Calculated properties

La4CoSn8 (Pmm2); DFT-r2SCAN; average QTAIM charge of La 1.42 e; average QTAIM charge of Co -0.45 e; average QTAIM charge of Sn -0.65 e
AgAl(SeO4)2 (C2/m); DFT-r2SCAN; m_e* along b 0.39 m0; effective electron mass at 16° to the [101] direction 0.52 m0; effective electron mass at 22° to the [10−1] direction 0.54 m0
KLa(NH2)4 (C2/c); DFT-r2SCAN; energy separation between the two highest valence bands 0.06 eV
BaIrCuGa (R3m); DFT-r2SCAN; per-atom electron population of the occupied Ga(4s) states 1.4; occupied Ga 4s band center relative to the Fermi level -7.02 eV; per-atom electron population of the occupied Ga(4p) states 2.6; occupied Ga 4p band center relative to the Fermi level -3.16 eV
Li4Au3F12 (Im-3); DFT-r2SCAN; Au–F nearest-neighbor distance 2.00 Å; Li–F nearest-neighbor distance 2.05 Å
ZnCoP2O7 (C2); r2SCAN+U; principal component of the electric field gradient at the zinc site 6.12 ×10²¹ V/m²; EFG asymmetry parameter η at the Zn site 0.10; magnitude of the Zn quadrupole coupling constant 18.1 MHz; highest NQR transition frequency for Zn 5.40 MHz; principal component of the electric field gradient at the cobalt site 11.1 ×10²¹ V/m²; EFG asymmetry parameter η at the Co site 0.63
monoclinic Sr2ScSbO6; DFT-r2SCAN; Pugh's ratio B/G 1.80; longitudinal wave velocity 7.04 km s⁻¹; transverse speed of sound 3.98 km s⁻¹; average speed of sound 4.43 km s⁻¹; θ_Debye 560 K; lower limit of lattice thermal conductivity 1.5 W/m·K
GaH2P3O10·2H2O (P2/c); r2SCAN+rVV10; principal component of the electric field gradient at the gallium site 1.70 ×10²¹ V/m²; EFG asymmetry parameter η at the Ga site 0.54; magnitude of the Ga quadrupole coupling constant 7.02 MHz; highest NQR transition frequency for Ga 3.67 MHz
Ca4AgAu3 (Pmm2); DFT-r2SCAN; heat of formation -0.72 eV/atom
BiAuO3 (Cmcm); DFT-r2SCAN; Au–O nearest-neighbor distance 1.98 Å; Bi–O nearest-neighbor distance 2.42 Å
V2MoF8 (C2/m); r2SCAN+U; per-atom electron population of the occupied V(3d) states 3.1; occupied V 3d band center relative to the Fermi level -2.34 eV; per-atom electron population of the occupied Mo(4d) states 3.8; occupied Mo 4d band center relative to the Fermi level -4.03 eV; per-atom electron population of the occupied F(2p) states 5.6; occupied F 2p band center relative to the Fermi level -6.30 eV
WSi2O6 (C2/c); r2SCAN+U; μ_0M 0.21 T
Ac3RuO8 (C2/m); DFT-r2SCAN; average QTAIM charge of Ac 2.30 e; average QTAIM charge of Ru 2.34 e; average QTAIM charge of O -1.16 e
FeAs2 (Pnnm); DFT-r2SCAN; band-gap shift per unit pressure 5.1 meV/GPa; calculated change in band gap per unit volumetric strain -0.75 eV; calculated direct band gap deformation potential ∂E_g,dir/∂ln V -1.26 eV; inverse volume compressibility 149 GPa
Mg2CoTa2O8 (C2/c); r2SCAN+U; second-order elastic constant C44 82.8 GPa; second-order elastic constant C55 62.0 GPa; second-order elastic constant C66 58.0 GPa; second-order elastic constant C15 17.5 GPa; second-order elastic constant C25 7.3 GPa; second-order elastic constant C35 27.1 GPa
Cs2PuI2Cl2 (I4/mmm); r2SCAN+rVV10; μ_Pu 5.38 μB